r2SCAN meta-GGA gives BaTe6WY2 in P21/m, #11 a formation energy per atom of -1.24 eV/atom.
r2SCAN meta-GGA gives copper manganese antimonide (MnCuSb) in F-43m, #216 a shear modulus G of 39 GPa and a modulus of elasticity of 101 GPa.
HSE06 hybrid DFT predicts that Cd7CoCr22S40 in Cm, #8 has a theoretical bandgap of 0.99 eV.
r2SCAN+rVV10 predicts that zirconium ditelluride (ZrTe2) in P63/mmc, #194 has a magnetic moment per atom of 0.00 μ_B/atom.